Calculated properties

According to HSE06, the (0 1 0) facet of TiPt2 (space group Immm) (7.5 Å thick layer) (remark: doubtful: it includes the strain energy of another functional's geometry) has a surface energy of 2.7 J/m2.